Simulation summary

Mg4MnSTe4 (100) (I-4), d_slab = 19.7 Å | HISS | magnetic moment 0.50 μB per atom
Co3Ge2 (cobalt germanide) (R-3m), (10-11) slab, d_slab = 8.3 Å | r²SCAN | magnetic moment 0.76 μB per atom
Fe2Al (I4/mmm), (110) surface, 10.1 Å film | LDA | magnetic moment 1.38 μB per atom
intermetallic Ti4Ir2Co (10-11) (R-3m), d_slab = 10.9 Å | HSE06 (remark: doubtful: the run may have ended in a false, metastable or unconverged electronic or spin state) | magnetic moment 0.35 μB per atom